DFT results

monoclinic barium titanium oxide (BaTi5O11) (P2_1/c) | r²SCAN+rVV10 | calculated band gap 3.1 eV
scheelite F4LiY | r²SCAN+D4 | lattice parameter along the a axis 5.146 Å | c-axis lattice parameter 10.715 Å [experiment: a = 5.18, c = 10.74 Å (tetragonal, single crystal)]
Pt | rev-vdW-DF2 | lattice parameter along the a axis 3.950 Å [experiment: a = 3.923 Å (fcc, 298 K, X-ray diffraction)]
CrNaO6Si2 pyroxene | B3LYP | formation enthalpy -2.8 eV per atom